Ta2NiRh (P2/m), 4 + 4 superlattice | MACE-MPA-0 (machine-learned potential) | formation energy from the elements -0.3 eV atom⁻¹
HfTiW₄N₂ (P2₁/m), 2 + 2 superlattice | TPSS (remark: doubtful: it includes the strain energy of another functional's geometry) | formation energy from the elements -0.8 eV atom⁻¹
ZnSnTe2 (R-3m), 2 + 2 superlattice | SG4 | formation energy from the elements -0.2 eV atom⁻¹
Ti₄CrMoCo₂ (Pmma), 2 + 2 superlattice | PBEsol | formation energy from the elements -0.2 eV atom⁻¹